compound & system & functional & remark & result \\
\hline
Si(111), with one H on each top Si atom, after 7.8 exchanges per nm² of H for F & one impact of a neutral 25 eV Ar atom, incident along the normal, on a line that passes 1.72 Å from F 1.6 Å above the top and 1.72 Å from Si at the top, slab at 0 K & r2SCAN molecular dynamics & not checked against measurements; the slab is thin for this impact; one trajectory, not a mean & number of the slab's bonds left broken (between the atoms that remain, after relaxing) 7; number of new bonds in the slab (between the atoms that remain, after relaxing) 8 \\
a-SiO₂ surface at a coverage of 4.1 OH/nm² & band of the O-C stretch of CH3 bonded to O (one mode per cell) at the reacting site after the step O-H* + SiMe3(OMe) → O-SiMe2(OMe)* + CH4, 1.5 nm² cell & PBEsol & not checked against measurements; one small patch, and a learned potential made the glass; the product may have lower forms; rough, from few k-points & infrared intensity (per cell, summed over both in-plane directions) 300 km/mol \\
the reaction Ni(CH3NC(CH3)NCH2)* → Ni* + CH3NC(CH3)NCH2* on Ni/Si-terminated NiSi(010) (axes b < a < c) & - & harmonic transition-state theory on rev-vdW-DF2 & this method missed its lab check on barriers; the barrier may be far too high, as the top wasn't joined to the reactant; no saddle, as the path falls straight to the products & log10 of the forward rate constant in s⁻¹ (200 °C) 7.8; log10 of the forward rate constant in s⁻¹ (300 °C) 8.5; log10 of the forward rate constant in s⁻¹ (400 °C) 9.0; log10 of the backward rate constant in s⁻¹ (300 °C, per site at unit coverages) 8.5 \\
Zn_Ru in a-Ru₇₂B₂₈ & mean over sites & r2SCAN & not checked against measurements; a learned potential made the glass; some hops differ from the host atom's; sites were chosen for an easy hop of the host's atom & binding energy to a neighbouring Ru vacancy (positive if they attract) 0.22 eV \\